compound	system	method	remark	result
low-density amorphous InGaZnO$_4$ (5.53 g/cm³)	Zn atom (bonded to 3 O at 1.81 to 2.04 Å), defect-free quenched configuration #3	r2SCAN meta-GGA	such values missed their lab check; a learned potential made the glass	⁶⁷Zn quadrupolar coupling constant C_Q 53.2 MHz; quadrupolar asymmetry parameter η$_Q$ 0.81
amorphous 2:1:2 indium-gallium-zinc oxide	Zn atom (bonded to 4 O at 1.90 to 2.10 Å), defect-free quenched configuration #3	HSE06 on r²SCAN geometries	such values missed their lab check; a learned potential made the glass	⁶⁷Zn quadrupolar coupling constant C_Q -25.2 MHz
amorphous 1:1:2 indium-gallium-zinc oxide	Zn atom (bonded to 4 O; to 5 O without the defect; 2.27 Å from the defect) at an O vacancy (charge 0; the missing O was bonded to 1 In and 3 Zn; nearest metals In at 1.6 Å, Zn at 1.8 Å, Zn at 2.3 Å, Zn at 2.4 Å and Ga at 3.6 Å)	LAK on r²SCAN geometries	such values missed their lab check; a learned potential made the glass	⁶⁷Zn quadrupolar coupling constant C_Q 23.3 MHz
amorphous In-Ga-Zn oxide (In:Ga:Zn = 1:3:2)	Zn atom (bonded to 5 O; 3.53 Å from the defect) at an O vacancy (charge 0; the missing O was bonded to 2 Ga and 1 Zn; nearest metals Ga at 1.5 Å, Ga at 1.8 Å, Zn at 2.7 Å, Ga at 3.4 Å and Zn at 3.5 Å)	LAK on r²SCAN geometries	such values missed their lab check; a learned potential made the glass	⁶⁷Zn quadrupolar coupling constant C_Q -9.0 MHz
amorphous InZnO_x (In/Zn = 1/3)	Zn atom (with a share of the trapped electrons; neighbours O at 1.95, 1.98 and 2.10 Å; nearest metal Zn at 2.51 Å; 1.63 Å from the defect) at an O vacancy (charge 0; the missing O was bonded to 2 In and 2 Zn; nearest metals Zn at 1.6 Å, In at 2.0 Å, Zn at 2.2 Å, In at 2.6 Å and Zn at 2.7 Å)	LAK on r²SCAN geometries	such values missed their lab check; a learned potential made the glass; it may ionize in a larger cell	⁶⁷Zn quadrupolar coupling constant C_Q 14.9 MHz; quadrupolar asymmetry parameter η$_Q$ 0.55
amorphous 10:1:1 indium-gallium-zinc oxide	Zn atom (bonded to 4 O at 1.94 to 2.15 Å), defect-free quenched configuration #2	HSE06 on r²SCAN geometries	such values missed their lab check; a learned potential made the glass	⁶⁷Zn quadrupolar coupling constant C_Q 37.8 MHz
amorphous 1:1:4 indium-gallium-zinc oxide	Zn atom (bonded to 4 O; 3.86 Å from the defect) at an O vacancy (charge 0; the missing O was bonded to 4 Zn; nearest metals Zn at 1.7 Å, Zn at 1.8 Å, Zn at 2.0 Å, Zn at 2.1 Å and Zn at 2.8 Å)	LAK on r²SCAN geometries	such values missed their lab check; a learned potential made the glass	⁶⁷Zn quadrupolar coupling constant C_Q 21.8 MHz
amorphous 5:1:3 indium-gallium-zinc oxide	Zn atom (bonded to 4 O; 3.30 Å from the defect) at an O vacancy holding one H (charge +1; as H on metal; the missing O was bonded to 2 In and 2 Zn; nearest metals Zn at 1.7 Å, In at 2.5 Å, In at 2.7 Å, Zn at 2.8 Å and Ga at 3.1 Å)	LAK on r²SCAN geometries	such values missed their lab check; a learned potential made the glass; includes a lasting rearrangement of the glass	⁶⁷Zn quadrupolar coupling constant C_Q -22.5 MHz
amorphous In-Zn oxide (In:Zn = 2:1)	Zn atom (bonded to 4 O; 2.42 Å from the defect) at interstitial H (charge +1; as a hydroxyl; nearest metals Zn at 2.4 Å, In at 2.7 Å, In at 2.7 Å, Zn at 2.8 Å and In at 2.9 Å)	r2SCAN meta-GGA	such values missed their lab check; a learned potential made the glass; includes a lasting rearrangement of the glass; the sign means little, as η is near 1	⁶⁷Zn quadrupolar coupling constant C_Q 21.1 MHz; quadrupolar asymmetry parameter η$_Q$ 0.94
amorphous 4:2:3 indium-gallium-zinc oxide	Zn atom (bonded to 4 O at 1.93 to 2.11 Å), defect-free quenched configuration #6	LAK on r²SCAN geometries	such values missed their lab check; a learned potential made the glass	⁶⁷Zn quadrupolar coupling constant C_Q 24.7 MHz
amorphous In-Ga-Zn oxide (In:Ga:Zn = 1:3:6)	Zn atom (bonded to 4 O at 1.89 to 2.12 Å), defect-free, quenched sample 3	r²SCAN with semicore states	such values missed their lab check; a learned potential made the glass	⁶⁷Zn quadrupolar coupling constant C_Q 25.5 MHz
amorphous InZnO_x (In/Zn = 1/2)	Zn atom (bonded to 4 O at 1.90 to 2.05 Å), defect-free quenched configuration #1	LAK on r²SCAN geometries	such values missed their lab check; a learned potential made the glass	⁶⁷Zn quadrupolar coupling constant C_Q -28.2 MHz
amorphous 3:1:2 indium-gallium-zinc oxide	Zn atom (bonded to 5 O; 3.96 Å from the defect) at interstitial H (charge +1; as a hydroxyl; nearest metals In at 2.6 Å, In at 2.7 Å, In at 2.8 Å, Ga at 2.8 Å and In at 2.9 Å)	r2SCAN meta-GGA	such values missed their lab check; a learned potential made the glass	⁶⁷Zn quadrupolar coupling constant C_Q 10.1 MHz; quadrupolar asymmetry parameter η$_Q$ 0.54
amorphous 2:2:1 indium-gallium-zinc oxide	Zn atom (bonded to 4 O; 3.75 Å from the defect) at interstitial H (charge -1; as H on metal; nearest metals Ga at 1.7 Å, Zn at 1.7 Å, In at 3.0 Å, Ga at 3.0 Å and In at 3.2 Å)	r2SCAN meta-GGA	such values missed their lab check; a learned potential made the glass; usually not the lowest form at this charge; includes a lasting rearrangement of the glass	⁶⁷Zn quadrupolar coupling constant C_Q 15.8 MHz; quadrupolar asymmetry parameter η$_Q$ 0.53
amorphous InZnO_x (In/Zn = 1/5)	Zn atom (bonded to 4 O; 2.54 Å from the defect) at an O vacancy (charge +2; the missing O was bonded to 2 In and 2 Zn; nearest metals In at 1.8 Å, Zn at 2.2 Å, Zn at 2.5 Å, In at 2.9 Å and Zn at 3.2 Å)	r2SCAN meta-GGA	such values missed their lab check; a learned potential made the glass	⁶⁷Zn quadrupolar coupling constant C_Q 28.2 MHz; quadrupolar asymmetry parameter η$_Q$ 0.13
amorphous GaZnO_x (Ga/Zn = 1/5)	Zn atom (bonded to 3 O; to 4 O without the defect; 2.80 Å from the defect) at an O vacancy (charge +2; the missing O was bonded to 4 Zn; nearest metals Zn at 2.3 Å, Zn at 2.7 Å, Zn at 2.8 Å, Zn at 3.4 Å and Zn at 3.7 Å)	HSE06 on r²SCAN geometries	such values missed their lab check; a learned potential made the glass	⁶⁷Zn quadrupolar coupling constant C_Q 44.0 MHz
amorphous 5:1:6 indium-gallium-zinc oxide	Zn atom (bonded to 4 O; 2.36 Å from the defect) at interstitial H (charge -1; as a hydroxyl; nearest metals Zn at 2.4 Å, Zn at 2.5 Å, In at 2.6 Å, In at 2.6 Å and In at 3.1 Å)	LAK on r²SCAN geometries	such values missed their lab check; a learned potential made the glass; it may ionize in a larger cell; metals trap two of the electrons, and in HSE06 such forms are almost never as stable as charge +1; includes a lasting rearrangement of the glass	⁶⁷Zn quadrupolar coupling constant C_Q -27.9 MHz
amorphous 1:4:1 indium-gallium-zinc oxide	Zn atom (bonded to 5 O; 3.84 Å from the defect) at an O vacancy holding one H (charge -1; as H on metal; the missing O was bonded to 1 In and 2 Ga; nearest metals Ga at 1.5 Å, In at 1.6 Å, Ga at 2.3 Å, Ga at 3.3 Å and Zn at 3.6 Å)	HSE06 on r²SCAN geometries	such values missed their lab check; a learned potential made the glass; metals trap two of the electrons, and in HSE06 such forms are almost never as stable as charge +1	⁶⁷Zn quadrupolar coupling constant C_Q -17.0 MHz
amorphous GaZnO_x (Ga/Zn = 1/2)	Zn atom (neighbours O at 1.92, 1.94, 1.97 and 2.17 Å; nearest metal Ga at 2.91 Å; 2.41 Å from the defect) at interstitial H (charge +1; as a hydroxyl; nearest metals Zn at 2.3 Å, Zn at 2.4 Å, Ga at 2.5 Å, Zn at 2.5 Å and Zn at 2.6 Å)	LAK on r²SCAN geometries	such values missed their lab check; a learned potential made the glass	⁶⁷Zn quadrupolar coupling constant C_Q 23.1 MHz; quadrupolar asymmetry parameter η$_Q$ 0.32
amorphous GaZnO_x (Ga/Zn = 1/1)	Zn atom (bonded to 4 O; 3.46 Å from the defect) at an O vacancy holding one H (charge -1; as H on metal; the missing O was bonded to 2 Ga and 1 Zn; nearest metals Ga at 1.9 Å, Zn at 1.9 Å, Ga at 2.4 Å, Zn at 3.2 Å and Ga at 3.3 Å)	LAK on r²SCAN geometries	such values missed their lab check; a learned potential made the glass; metals trap two of the electrons, and in HSE06 such forms are almost never as stable as charge +1	⁶⁷Zn quadrupolar coupling constant C_Q -14.2 MHz
amorphous 1:2:1 indium-gallium-zinc oxide	Zn atom (bonded to 4 O at 1.88 to 2.09 Å), defect-free quenched configuration #1	LAK on r²SCAN geometries	such values missed their lab check; a learned potential made the glass	⁶⁷Zn quadrupolar coupling constant C_Q 51.7 MHz